[r²SCAN+SOC] USSe (space group Pnma): net magnetic moment = 0.6 μB/atom; vs observed: saturation moment per atom = 0.333 μB (PbCl2 type)
[rVV10] CoBr2 (space group P-3m1), sheet, 4 layers: net magnetic moment = 1.0 μB/atom
[GGA-PBEsol] TiVRhGa(110) slab (space group No. 216), 6.5 Å slab: net magnetic moment = 0.6 μB/atom
[GGA-PBEsol] KLiRhF₆(11-20) slab (space group No. 149), 10.5 Å slab: net magnetic moment = 0.1 μB/atom
[HSE] TiVO₄, film, in (010) orientation,, ~8 Å thick ({100} of the parent tetragonal lattice), outermost O replaced by Se: net magnetic moment = 0.2 μB/atom
[LDA] NpI3 (space group P63/m), (0001) surface, 9.1 Å film (remark: not the ground state): net magnetic moment = 1.0 μB/atom
[GGA-PBEsol] ScMn2Al5 (space group I4/mmm), (100) surface, 9.8 Å film: net magnetic moment = 0.7 μB/atom
[HSE06+D3(BJ)] TiNbI₆ (space group No. 12): net magnetic moment = 0.1 μB/atom
[HSE] La2RuCo3 (space group P63/mmc), (10-10) surface, 13.3 Å film: net magnetic moment = 0.9 μB/atom
[GGA-PBEsol] IrCo(10-11) slab (space group No. 164), 4.4 Å slab: net magnetic moment = 0.9 μB/atom
[LDA] HfZrV₂Se₈ (space group No. 12), two-dimensional structure, 1 monolayer: net magnetic moment = 0.2 μB/atom
[vdW-DF2] FePt₄Pd(110) slab (space group No. 123), 3.9 Å slab: net magnetic moment = 0.7 μB/atom
[GGA-PBEsol] FeCoPt₂(010) slab (space group No. 8), 6.7 Å slab: net magnetic moment = 1.4 μB/atom
[GGA-PBEsol] Cr2CoGe (space group F-43m), (110) surface, 6.0 Å film (remark: doubtful: the result may have an error that comes from the set-up or the analysis): net magnetic moment = 0.1 μB/atom
[GGA-PBEsol] Fe2Co3Ni3 (space group P-1): net magnetic moment = 1.4 μB/atom
[r²SCAN] FePd₂O₆ (space group No. 162), two-dimensional structure, 3 ML: net magnetic moment = 0.4 μB/atom
[GGA-PBEsol] MnPd₂Ga, film, in (100) orientation,, ~8 Å thick ({110} of the parent tetragonal lattice), outermost Ga replaced by In: net magnetic moment = 1.1 μB/atom
[r²SCAN] RuCoNi (space group Pmm2), (010) surface, 12.5 Å film: net magnetic moment = 0.9 μB/atom
[r²SCAN] Co₅Pt₄(100) slab (space group No. 139), 7.8 Å slab: net magnetic moment = 1.3 μB/atom
[rVV10] VSb3Se8 (space group R-3m): net magnetic moment = 0.1 μB/atom
[r²SCAN] BaCoF₆(11-20) slab (space group No. 166), 3.6 Å slab: net magnetic moment = 0.6 μB/atom
[GGA-PBEsol] UNCl (space group P4/nmm), (100) surface, 11.4 Å film: net magnetic moment = 0.7 μB/atom
[LDA] MnSe₂O₅ (space group No. 15): net magnetic moment = 0.6 μB/atom
[HSE] Fe₅Sn(10-10) slab (space group No. 164), 3.5 Å slab: net magnetic moment = 2.6 μB/atom
[r²SCAN+D3(BJ)-ATM] CaIrO4 (space group P21/c), (010) surface, 5.1 Å film: net magnetic moment = 0.2 μB/atom
[HSE] Mn₂Ir, film, in (010) orientation,, roughly 7 angstroms thick (remark: not the ground state): net magnetic moment = 2.9 μB/atom
[GGA-PBEsol] Co₂PdCuO (space group No. 123): net magnetic moment = 0.6 μB/atom
[rVV10] Na₂US₃(010) slab (space group No. 12), 17.8 Å slab: net magnetic moment = 0.3 μB/atom
[r²SCAN] Pd2Ni3 (space group R-3m), (10-11) surface, 4.5 Å film: net magnetic moment = 0.6 μB/atom
[BEEF-vdW] Mn3SiC (space group I4/mcm) (remark: doubtful): net magnetic moment = 0.2 μB/atom
[GGA-PBEsol] V4Ru4Ir5 (space group I4/m), (100) surface, 4.8 Å film: net magnetic moment = 0.1 μB/atom
[HSE] MnNiSe₂(10-10) slab (space group No. 164), 12.6 Å slab (remark: doubtful): net magnetic moment = 0.8 μB/atom